Calculated properties

Task: estimate the MACE-MPA-0 (machine-learned potential) result for cubic PtCd2 [Fm-3m] (at the lattice parameters of PtGa2).
Answer: polycrystalline longitudinal elastic wave velocity vl 4.599 km s⁻¹, transverse elastic wave velocity in the polycrystal 1.069 km s⁻¹ and Debye temperature ΘD from the average sound velocity 138.6 K

Q: What does PET-OMAD-S (machine-learned potential) give for rock salt VC [Fm-3m] (pressure: 3 GPa)?
A: The polycrystalline longitudinal elastic wave velocity vl is 9.520 km s⁻¹, the transverse elastic wave velocity in the polycrystal is 5.509 km s⁻¹ and the Debye temperature ΘD from the average sound velocity is 887.6 K.

Task: estimate the PET-OMat-S (machine-learned potential) result for cubic Mo3Ag [Pm-3n].
Answer: polycrystalline longitudinal elastic wave velocity vl 5.084 km s⁻¹, transverse elastic wave velocity in the polycrystal 2.017 km s⁻¹ and Debye temperature ΘD from the average sound velocity 269.9 K

Task: estimate the SevenNet-0 (machine-learned potential) result for Ba4ZrSn3O12 [Im-3m].
Answer: polycrystalline longitudinal elastic wave velocity vl 6.180 km s⁻¹, transverse elastic wave velocity in the polycrystal 3.548 km s⁻¹ and Debye temperature ΘD from the average sound velocity 477.3 K

Task: estimate the DFT-PBEsol result for cubic ScAuSn [F-43m] (at the lattice parameters of LuAuSn).
Answer: polycrystalline longitudinal elastic wave velocity vl 3.800 km s⁻¹, transverse elastic wave velocity in the polycrystal 2.157 km s⁻¹ and Debye temperature ΘD from the average sound velocity 248.8 K

Task: estimate the DFT-r2SCAN result for cubic perovskite BaRuO3 [Pm-3m] (pressure: 4 GPa) (remark: doubtful).
Answer: polycrystalline longitudinal elastic wave velocity vl 6.717 km s⁻¹, transverse elastic wave velocity in the polycrystal 3.823 km s⁻¹ and Debye temperature ΘD from the average sound velocity 542.1 K

Q: What does GFN1-xTB (tight binding) give for Rh?
A: The polycrystalline longitudinal elastic wave velocity vl is 5.089 km s⁻¹, the transverse elastic wave velocity in the polycrystal is 2.702 km s⁻¹ and the Debye temperature ΘD from the average sound velocity is 371.1 K.
Measurements on it find a longitudinal speed of sound of 6190 m/s, a transverse speed of sound of 3470 m/s and a Debye temperature of 480 K (0 K).

Q: What does PET-OMat-S (machine-learned potential) give for B2 MnNi [Pm-3m] (on the lattice of MnZn)?
A: The polycrystalline longitudinal elastic wave velocity vl is 4.966 km s⁻¹, the transverse elastic wave velocity in the polycrystal is 2.555 km s⁻¹ and the Debye temperature ΘD from the average sound velocity is 356.8 K.
In experiments on unstrained MnNi (L1_0, P4/mmm), the Debye temperature is 422 K (calorimetric, low-temperature specific heat).

Q: What does DFT-PBE give for rock salt SnTe [Fm-3m]?
A: The polycrystalline longitudinal elastic wave velocity vl is 3.516 km s⁻¹, the transverse elastic wave velocity in the polycrystal is 2.093 km s⁻¹ and the Debye temperature ΘD from the average sound velocity is 215.7 K.
Experimentally, SnTe (Fm-3m) has a longitudinal speed of sound of 3.23 km/s (298 K), a transverse speed of sound of 1838 m/s and a Debye temperature of 140 K (cubic).

Q: What does MACE-MPA-0 (machine-learned potential) give for cubic TiSiO4 [F-43m] (at the lattice parameters of GeSiO4)?
A: The polycrystalline longitudinal elastic wave velocity vl is 9.082 km s⁻¹, the transverse elastic wave velocity in the polycrystal is 2.557 km s⁻¹ and the Debye temperature ΘD from the average sound velocity is 324.4 K.

Task: estimate the MACE-MPA-0+D3(BJ) (machine-learned potential) result for rock salt CsF [Fm-3m].
Answer: polycrystalline longitudinal elastic wave velocity vl 2.891 km s⁻¹, transverse elastic wave velocity in the polycrystal 1.535 km s⁻¹ and Debye temperature ΘD from the average sound velocity 169.5 K
When it is measured, the Debye temperature is 245 K.

Q: What does SevenNet-0 (machine-learned potential) give for Ba4HfSn3O12 [Im-3m]?
A: The polycrystalline longitudinal elastic wave velocity vl is 5.967 km s⁻¹, the transverse elastic wave velocity in the polycrystal is 3.442 km s⁻¹ and the Debye temperature ΘD from the average sound velocity is 464.3 K.